Calculated properties

At the optB88-vdW//rev-vdW-DF2 level, AlBr$_{2}$* → AlBr* + Br* on the Al-terminated Al$_{3}$Ta(110) surface (remark: the same calculation in rev-vdW-DF2 missed its lab check) shows an activation barrier from the adsorbed reactant of 0.58 eV. According to r2SCAN+rVV10//rev-vdW-DF2, the reaction Al(CH3)2F* → Al(CH3)F* + CH3* on Al/Ir-terminated IrAl(110) (remark: the same calculation in rev-vdW-DF2 missed its lab check) has an activation barrier from the adsorbed reactant of 0.18 eV and an energy of the transition state relative to the gas-phase reactant of -2.22 eV. At the RPBE//rev-vdW-DF2 level, the reaction CH3C(C)C(C)CH2* → CH3C(C)C(C)CH* + H* on Ru(10-11) shows an activation barrier from the adsorbed reactant of 0.79 eV. According to RPBE//rev-vdW-DF2, the reaction CH$_{3}$CH$_{2}$CH$_{2}$* → CH$_{3}$CH$_{2}$CH* + H* on Ru/Si-terminated CsCl-type RuSi(110) has an activation barrier from the adsorbed reactant of 0.85 eV. According to r2SCAN+rVV10//rev-vdW-DF2, H transfer from adsorbed cyclo[CCHCHCHCHCH] to the Si-terminated tetragonal WSi$_{2}$(112) surface to form adsorbed cyclo[CCCHCHCHCH] (remark: the same calculation in rev-vdW-DF2 missed its lab check) has an activation barrier from the adsorbed reactant of 1.66 eV. According to optB88-vdW//rev-vdW-DF2, Mo(CH₂CHCH₂)(CO)₂(a) → Mo(CO)₂(a) + CH₂CHCH₂(a) on the molybdenum (321) surface (remark: the same calculation in rev-vdW-DF2 missed its lab check; the barrier may be far too high, as the path may not begin at the reactant's lowest pose; DFT didn't follow the whole path) has an activation barrier from the adsorbed reactant of 0.94 eV. According to rev-vdW-DF2, the bond scission of adsorbed NHNH that gives NHN* and H* on nickel (111) (remark: this method missed its lab check) has an activation barrier from the adsorbed reactant of 1.02 eV and an energy of the transition state relative to the gas-phase reactant of -0.93 eV. According to rev-vdW-DF2, the cleavage of cyclo[CH(SiCl$_{3}$)CHCHCHCH]* into C5H5* and SiCl$_{3}$* on the Si-terminated (021) facet of C49-phase TiSi$_{2}$ (cell edges a < c < b) (remark: this method missed its lab check; a much lower path may exist; DFT didn't follow the whole path) has an activation barrier from the adsorbed reactant of 1.35 eV and an energy of the transition state relative to the gas-phase reactant of 0.14 eV. According to optB88-vdW//rev-vdW-DF2, BH$_{2}$OC(CF$_{3}$)(CHC(CF$_{3}$)(O))(a) → BHOC(CF$_{3}$)(CHC(CF$_{3}$)(O))(a) + H(a) on rhodium(211) (remark: the same calculation in rev-vdW-DF2 missed its lab check) has an activation barrier from the adsorbed reactant of 0.23 eV and an energy of the transition state relative to the gas-phase reactant of -2.57 eV. According to RPBE//rev-vdW-DF2, TiF$_{2}$* ⟶ TiF* + F* at the Al-terminated (110) facet of γ-phase TiAl (remark: may include the slab's own magnetism) has an activation barrier from the adsorbed reactant of 1.11 eV. At the r2SCAN+rVV10//rev-vdW-DF2 level, the reaction TaF2* → TaF* + F* on N-terminated ε-TaN(10-11) (remark: the same calculation in rev-vdW-DF2 missed its lab check) shows an activation barrier from the adsorbed reactant of 0.66 eV. At the RPBE//rev-vdW-DF2 level, the reaction Sc(acac)2* → Sc(acac)* + acac* on Al/Sc-terminated Al3Sc(111) (acac: acetylacetonate) (remark: an earlier saddle may be higher) shows an activation barrier from the adsorbed reactant of 0.06 eV. At the r2SCAN+rVV10//rev-vdW-DF2 level, the reaction Al(C2H5)(acac)* → Al(acac)* + C2H5* on Al/Ni-terminated NiAl(110) (acac: acetylacetonate) (remark: the same calculation in rev-vdW-DF2 missed its lab check) shows an activation barrier from the adsorbed reactant of 0.82 eV. At the r2SCAN+rVV10//rev-vdW-DF2 level, the reaction MoH(Cp)* → MoH* + (Cp)* on Mo/N-terminated β-Mo2N(001) (remark: the same calculation in rev-vdW-DF2 missed its lab check; only an estimate, as no saddle converged) shows an activation barrier from the adsorbed reactant of 1.56 eV. At the rev-vdW-DF2 level, the bond scission of adsorbed CH$_{3}$CH$_{2}$CH$_{2}$CH$_{2}$ that gives CH$_{3}$CH$_{2}$CH$_{2}$CH* and H* on iridium (111) (remark: this method missed its lab check) shows an activation barrier from the adsorbed reactant of 0.35 eV. At the rev-vdW-DF2 level, the reaction CH3CH(CH3)NC(CH3)NC(CH)CH3* → CH3CH(CH3)NC(CH3)N* + CH3CCH* on Co/Si-terminated CoSi(100) (remark: this method missed its lab check) shows an activation barrier from the adsorbed reactant of 0.52 eV. At the RPBE//rev-vdW-DF2 level, the reaction Al(Me-amd)(C2H5)2* → Al(C2H5)2* + Me-amd* on Al/Rh-terminated RhAl(110) (Me-amd: N,N'-dimethylacetamidinate) (remark: only an estimate, as no saddle converged; the reactant is unbound in this method, so this means little) shows an activation barrier from the adsorbed reactant of 0.08 eV. According to RPBE//rev-vdW-DF2, the reaction Hacac* → acac* + H* on Al/Co-terminated CoAl(110) (Hacac: acetylacetone (enol), acac: acetylacetonate) (remark: the reactant is unbound in this method, so this means little) has an activation barrier from the adsorbed reactant of 0.28 eV. At the optB88-vdW//rev-vdW-DF2 level, TaH* → Ta* + H* on Si-terminated TaSi$_{2}$(10$\bar{1}$2) (remark: the same calculation in rev-vdW-DF2 missed its lab check; the surface itself rearranges) shows an activation barrier from the adsorbed reactant of 0.53 eV. At the RPBE//rev-vdW-DF2 level, SiCl* → Cl* + Si* on the Si-terminated (111) surface of CoSi$_{2}$ shows an activation barrier from the adsorbed reactant of 0.93 eV. At the rev-vdW-DF2 level, the reaction MoO2I2* → MoO2I* + I* on Si-terminated tetragonal MoSi2(112) (remark: this method missed its lab check; the surface itself rearranges; the barrier may be too low, as DFT didn't follow the whole path) shows an activation barrier from the adsorbed reactant of 0.06 eV. At the rev-vdW-DF2 level, the bond scission of adsorbed OCHNCHC(O)O that gives OCHNCHCO* and O* on copper (111) (remark: this method missed its lab check) shows an activation barrier from the adsorbed reactant of 0.95 eV. According to r2SCAN+rVV10//rev-vdW-DF2, the reaction W(CO)5* → W(CO)4* + CO* on W(110) (remark: the same calculation in rev-vdW-DF2 missed its lab check) has an activation barrier from the adsorbed reactant of 0.26 eV. At the RPBE//rev-vdW-DF2 level, SiH$_{3}$SiH$_{2}$SiH$_{2}$ dissociation into SiH$_{3}$SiH$_{2}$ and SiH$_{2}$ on the Si-terminated (011) surface of MnP-type RhSi (lattice axes b < a < c) (remark: the saddle has no imaginary mode on a rigid slab) shows an activation barrier from the adsorbed reactant of 0.56 eV.